DFT results

| Compound | Space group | Case | Method | Remark | Result |
|---|---|---|---|---|---|
| silicon | - | Se-Sb pair (Se$_{Si}$–Sb$_{Si}$), energetically preferred configuration in each charge state | DFT-HSE06 | the pair may not be bound | (+1/+2) level relative to the valence band maximum 0.01 eV; ∂(ε(+2/+1) − E$_{VBM}$)/∂P -16 meV/GPa; linear pressure coefficient of E$_{CBM}$ − ε(+2/+1) -2 meV/GPa |
| Sb_Se defect in a free-standing 2H-WSe$_{2}$ monolayer | - | - | dielectric-dependent range-separated hybrid r²SCAN | a charge is only barely stable; such values missed their lab check | (0/+1) level relative to the valence band maximum 0.12 eV; (0/+1) level's depth below the conduction band minimum 2.45 eV; (+1/0) charge transition level relative to the vacuum level -5.64 eV |
| an extra Ga atom in amorphous SiO2 of low density | - | mean over cells' lowest sites | DD-PBE0 on r²SCAN geometries | not checked against measurements; the glass is a bond-switching model | (+1/+2) level relative to the valence band maximum 2.51 eV; (0/+1) level relative to the valence band maximum 7.75 eV |
| ordered Ga$_{0.875}$Al$_{0.125}$As | F$\bar{4}$3m | Ag atom occupying an Al lattice site (Ag$_{Al}$), atomically ordered alloy | DFT-HSE06 | spin-orbit coupling matters here, and is left out; may be too deep; less sure for a partly filled d or f shell | (-1/0) level relative to the valence band maximum 0.37 eV; (-1/0) level's depth below the conduction band minimum 1.12 eV; (-2/-1) level relative to the valence band maximum 0.86 eV; (-2/-1) level's depth below the conduction band minimum 0.62 eV |